Calculated properties

Crystal  Space group  System  Theory  Result
RaNi12B6  Cmcm  (111) surface, no spin  r2SCAN meta-GGA  surface energy per unit area 1.96 J/m2
RaBeSe₂(010) surface  #15  -  r²SCAN+rVV10  surface energy per unit area 0.39 J/m2
ThOS  #129  -  TASK  calculated Eg,dir^TASK − Eg,fund^TASK 0.00 eV
LuIrSi(201) surface  #62  -  r2SCAN meta-GGA  surface energy per unit area 1.86 J/m2